{"compound": "unsupported (101) nanosheet comprising 6 cationic layers of t-ZrO2 (P42/nmc)", "system": "indexed on a 3.6 × 3.6 × 5.2 Å cell, with 2 H2O taken up on each face, doped with 1 Al for Zr and 1 interstitial H per 45 Å² cell, dopants in the middle layers", "method": "LDA on r2SCAN+rVV10 geometries", "remark": "not checked against measurements; the doped film is only metastable; sensitive to the arrangement of H", "size of the change in the vacuum-level discontinuity caused by doping [eV]": 0.11}